| compound | space group | system | method | work function φ [eV] |
|---|---|---|---|---|
| YPt<sub>2</sub>Si(010) slab | Pnma | YSi-terminated, with Pt beneath | DFT-r2SCAN | 3.1 |
| La9In3C2 | P-3m1 | (10-10) surface, ending in half a plane of LaIn over 2 La | DFT-r2SCAN | 2.9 |
| Fe14CoGe | Cmmm | (110) surface, ending in FeGe (out of Fe3Ge) over 4 Fe | DFT-r2SCAN | 4.6 |
| (001) tetragonal Ge2NdRu2 surface | I4/mmm | Ge termination above 2 Ru | DFT-r2SCAN | 5.0 |
| Zn<sub>2</sub>InGa<sub>2</sub>(001) slab | I4/mmm | In-terminated, with Zn beneath | DFT-r2SCAN | 4.1 |
| Ag<sub>6</sub>GeO<sub>4</sub>(SO<sub>4</sub>) | I4<sub>1</sub>/amd | (101) surface plane, O-terminated, with 2 Ag, 2 O and O beneath | DFT-r2SCAN | 5.5 |
| Sc<sub>2</sub>Ti<sub>2</sub>SbAs(101) slab | I4mm | Ti-terminated, with Sc beneath | DFT-r2SCAN | 3.2 |
| TaCoP(100) slab | Pnma | Ta-terminated, with Ta beneath | DFT-r2SCAN | 4.2 |
| rock-salt MnN | Fm-3m | (210) surface, ending in half a plane of MnN over MnN | DFT-r2SCAN | 3.9 |
| Fe<sub>7</sub>Al<sub>12</sub>(010) slab | P-1 | Al-terminated, with Fe, Al, Al and Fe beneath | DFT-r2SCAN | 4.4 |
| TiPdGe(11-21) slab | P-62m | PdGe-terminated, with Ti beneath | DFT-r2SCAN | 4.5 |
| In<sub>2</sub>Te(010) slab | Cmcm | Te-terminated, with In beneath | r²SCAN+rVV10 | 4.5 |
| Sc4Pt5In | P4/mmm | (101) surface, ending in half a plane of ScPt over ScPt, ScPt and ScPt | DFT-r2SCAN | 3.7 |
| Nb<sub>2</sub>RuB<sub>2</sub>(001) slab | P4/mnc | Ru-terminated, with 4 B beneath | DFT-r2SCAN | 4.9 |
| Ta<sub>2</sub>Si (ditantalum silicide) | Pnma | (100) surface plane, terminated by a half-occupied layer of Si, with Ta beneath | DFT-r2SCAN | 4.7 |
| ScCu<sub>4</sub>In(111) slab | F-43m | In-terminated, with Cu beneath | DFT-r2SCAN | 4.8 |